First-principles data

An O atom (neighbours Ga at 1.81 Å (which has 5 O), Ga at 1.84 Å (4 O), Ga at 2.31 Å (6 O)) in amorphous In-Ga mixed oxide with a molar In-to-Ga ratio of 1:5 (quenched, defect-free, sample ID 2, 1 eV broadening applied, energy calibrant: measured ZnO peak) was studied in LAK with a full core hole on r²SCAN geometries (remark: such values missed their lab check; a learned potential made the glass), where its onset of the O K-edge absorption (where the cross-section reaches 0.25 Mb) equals 531.64 eV, its centroid of the O K-edge absorption (over 528 to 548 eV) equals 538.61 eV, its peak energy of the O K-edge absorption (1st of 2 peaks) equals 536.1 eV and its peak energy of the O K-edge absorption (2nd of 2 peaks) equals 537.6 eV.
Within ωB97X-D3(BJ), the first-order saddle point on the gas-phase addition pathway from OsO4 + GeH4 to OsO2(GeH3O)(OH) (singlet PES) is found to have a magnitude of the imaginary frequency of 894 cm-1, a Os-Ge distance (additional bond between the two reactants) of 3.62 Å, a Os-Ge Mayer bond order (additional bond between the two reactants) of 0.14 and a total Hirshfeld charge on the first reactant's atoms of -0.09 e.